r²SCAN + spin-orbit coupling gives positive charge carriers (holes) in α-Ga4GeO8 (remark: The holes are so heavy that they may hop rather than move in bands, which the calculation assumes) a highest power factor over relaxation time (300 K) of 8.4 ×10¹⁰ W/(m K² s), a highest power factor over relaxation time (600 K) of 13 ×10¹⁰ W/(m K² s) and a highest power factor over relaxation time (900 K) of 17 ×10¹⁰ W/(m K² s). HSE gives sodium cadmium orthophosphate (NaCdPO4) in No. 62 an electronic permittivity of 2.68, a refractive index of 1.64, a birefringence of 0.029, a reflectance below the gap of 0.058 and an electronic polarisability of 7.65 Å³ per formula unit. r²SCAN gives ZnMnGa4S8 in C2 (at 300 K) a frequency below which heat is carried (50%) of 47 cm-1 and a frequency below which heat is carried (90%) of 83 cm-1. r²SCAN predicts that CaO12Pd2Sr7 in No. 155 (calculated at 600 K) has a cubic forces at classical thermal displacements percent of harmonic of 21, a four phonon percent of heat carrying phonons scattering of 9 and a tunnelling percent of conductivity of 24. r²SCAN+U gives MnO6Sm2Ti in No. 14 (calculated at 300 K) a median free path (heat carriers) of 46 nm, a median speed (heat carriers) of 3.0 km/s and a median lifetime (heat carriers) of 13 ps. r²SCAN + spin-orbit coupling predicts that O3SZn4 in No. 121 has a undoped Seebeck coefficient (a, 900 K) of -524 μV/K and a undoped Seebeck coefficient (c, 900 K) of -576 μV/K. r²SCAN+U and HSE06 gives F6MgV in No. 2 a highest polar longitudinal frequency of 751 cm-1. r²SCAN predicts that Dy3CuGeS7 in P63 (at 300 K) has a lattice thermal conductivity within one 100 nm grain (a) of 1.2 W/(m K), a lattice thermal conductivity within one 100 nm grain (b) of 1.2 W/(m K) and a lattice thermal conductivity within one 100 nm grain (c) of 1.6 W/(m K). r²SCAN predicts that B1 baria has an electron Frohlich coupling of 2.92, an electron polaron binding of 152 meV, an electron polaron mass of 0.99 m_e, a hole Frohlich coupling of 4.78, a hole polaron binding of 257 meV and a mean longitudinal polar phonon of 50 meV. r²SCAN predicts that C2CsO6Pr in No. 2 has a mean on site force constant (Cs) of 41 N/m, a mean on site force constant (Pr) of 218 N/m, a mean on site force constant (C) of 886 N/m and a mean on site force constant (O) of 382 N/m. PBEsol+U gives K2AgF4 in Cmce (remark: without LO-TO splitting) a highest zone-center phonon of 411 cm-1. r²SCAN + spin-orbit coupling gives LiNbO3-type O3PbZn (remark: The undoped crystal's own electrons and holes change the coefficient by 10 μV/K or more up to 10¹⁹ per cm³ at 300 K, up to 10²⁰ at 600 K and up to 10²¹ at 900 K, and the second set's often at heavier doping and lower temperature too. Those values, of which some even have their sign reversed, hang on the gap, and on giving electrons and holes the same relaxation time. r2SCAN usually makes a gap too narrow. HSE06 gives these bands a gap of 1.19 eV) a undoped conductivity over relaxation time (a, 300 K) of 0.047 ×10¹⁸ per Ω m s, a undoped conductivity over relaxation time (a, 600 K) of 1.1 ×10¹⁸ per Ω m s, a undoped conductivity over relaxation time (a, 900 K) of 3.5 ×10¹⁸ per Ω m s, a undoped conductivity over relaxation time (c, 300 K) of 0.045 ×10¹⁸ per Ω m s, a undoped conductivity over relaxation time (c, 600 K) of 1.1 ×10¹⁸ per Ω m s and a undoped conductivity over relaxation time (c, 900 K) of 3.3 ×10¹⁸ per Ω m s. HSE06 + spin-orbit coupling gives BaCaSb2Zn in No. 36 a undoped conductivity over relaxation time (a, 300 K) of 0.0017 ×10¹⁸ per Ω m s, a undoped conductivity over relaxation time (a, 600 K) of 0.16 ×10¹⁸ per Ω m s, a undoped conductivity over relaxation time (a, 900 K) of 0.95 ×10¹⁸ per Ω m s, a undoped conductivity over relaxation time (b, 300 K) of 0.00045 ×10¹⁸ per Ω m s, a undoped conductivity over relaxation time (b, 600 K) of 0.042 ×10¹⁸ per Ω m s and a undoped conductivity over relaxation time (b, 900 K) of 0.25 ×10¹⁸ per Ω m s. r²SCAN predicts that AlBaLaO4 in No. 19 (remark: signs depend on the cell's orientation) has a Pockels coefficient (r63) of 1.01 pm/V, a Pockels coefficient (r52) of 0.95 pm/V and a Pockels coefficient (r41) of 0.76 pm/V. r²SCAN+rVV10 and r²SCAN gives Ag2BaSSe3Si in No. 1 (remark: signs depend on the cell's orientation) a piezoelectric stress coefficient (e21) of -0.07 C/m², a piezoelectric stress coefficient (e22) of 0.16 C/m², a piezoelectric stress coefficient (e23) of 0.02 C/m², a piezoelectric stress coefficient (e24) of -0.04 C/m², a piezoelectric stress coefficient (e25) of -0.02 C/m² and a piezoelectric stress coefficient (e26) of 0.03 C/m². HSE predicts that yttrium aluminium monoclinic (Y4Al2O9) in No. 14 has an electronic permittivity of 3.27, a refractive index of 1.81, a birefringence of 0.030, a reflectance below the gap of 0.083 and an electronic polarisability of 20.9 Å³ per formula unit. In the lab, Y4Al2O9 (phase not stated) shows a refractive index of 1.76 (sputtered film, middle of transparent range). r²SCAN predicts that CSiV3 in No. 63 has a vibrational free energy (50 K) of 66 meV/atom, a vibrational free energy (100 K) of 65 meV/atom, a vibrational free energy (200 K) of 58 meV/atom, a vibrational free energy (298 K) of 43 meV/atom, a vibrational free energy (600 K) of -38 meV/atom and a vibrational free energy (1000 K) of -201 meV/atom. r²SCAN predicts that α-strontium metatantalate has a highest mode slope of 3.8 cm-1/GPa, a highest mode Gruneisen parameter of 0.57, a least Gruneisen parameter of modes from 50 cm-1 of -0.22 and a bulk modulus of 137 GPa. r²SCAN + spin-orbit coupling gives holes in anti-Ruddlesden-Popper Ba4Sb2O in I4/mmm (remark: The undoped crystal's own electrons and holes change the coefficient by 10 μV/K or more up to 10¹⁸ per cm³ at 900 K, and the second set's often at heavier doping and lower temperature too. Those values hang on the gap, and on giving electrons and holes the same relaxation time. r2SCAN usually makes a gap too narrow. HSE06 gives these bands a gap of 0.95 eV) a Seebeck coefficient at 900 K (doping 1e+18 per cm³) of 381 μV/K, a Seebeck coefficient at 900 K (doping 1e+19 per cm³) of 375 μV/K, a Seebeck coefficient at 900 K (doping 1e+20 per cm³) of 198 μV/K and a Seebeck coefficient at 900 K (doping 1e+21 per cm³) of 92 μV/K. r²SCAN + spin-orbit coupling predicts that electrons in ZnH4C4O4 in C2/c has a highest power factor over relaxation time (300 K) of 13 ×10¹⁰ W/(m K² s), a highest power factor over relaxation time (600 K) of 22 ×10¹⁰ W/(m K² s) and a highest power factor over relaxation time (900 K) of 26 ×10¹⁰ W/(m K² s). HSE06 + spin-orbit coupling predicts that electron transport in Na2O3Ti in No. 15 has a Seebeck coefficient at 600 K (doping 1e+18 per cm³) of -732 μV/K, a Seebeck coefficient at 600 K (doping 1e+19 per cm³) of -534 μV/K, a Seebeck coefficient at 600 K (doping 1e+20 per cm³) of -337 μV/K and a Seebeck coefficient at 600 K (doping 1e+21 per cm³) of -153 μV/K. r²SCAN + spin-orbit coupling gives electron transport in barium cyanate (BaC2O2N2) in No. 167 a Seebeck coefficient at 900 K (doping 1e+18 per cm³) of -783 μV/K, a Seebeck coefficient at 900 K (doping 1e+19 per cm³) of -584 μV/K, a Seebeck coefficient at 900 K (doping 1e+20 per cm³) of -386 μV/K and a Seebeck coefficient at 900 K (doping 1e+21 per cm³) of -192 μV/K. r²SCAN+rVV10 and r²SCAN predicts that La2Se4Sr in No. 122 has a largest longitudinal e of 0.31 C/m², a largest longitudinal d of 5.4 pC/N, a largest shear d of 9.7 pC/N, a size of hydrostatic d of 0.0 pC/N, a largest longitudinal g of 32.1 mV m/N and a largest thickness coupling k2 of 0.6 %. r²SCAN predicts that BaMnO2Se in Cmcm (at 300 K) has a lattice thermal conductivity of 8.3 W/(m K), an isotopically pure lattice thermal conductivity of 8.4 W/(m K), a lattice thermal conductivity in 100 nm grains of 6.6 W/(m K), a lattice thermal diffusivity of 4.9 mm²/s, an isochoric heat capacity of 1.68 MJ/(m³ K) and a heat capacity weighted anharmonic linewidth percent of frequency of 1.7.